Simulation summary

lone W adatom on the Mn-alloyed Ta(110) surface, with Mn in 25% of top-layer sites by transition-state theory on PBEsol (remark: not checked against measurements; a lower site may have been missed; the clean slab's structure differs between functionals; the added element's arrangement is assumed; the prefactor is assumed, and may be tenfold off) => single-path rate of place exchange between adatom and surface atom at 25 °C 4.8e+06 s⁻¹, single-path rate of place exchange between adatom and surface atom at 100 °C 7.1e+07 s⁻¹, single-path rate of place exchange between adatom and surface atom at 250 °C 1.5e+09 s⁻¹, single-path rate of place exchange between adatom and surface atom at 400 °C 8.2e+09 s⁻¹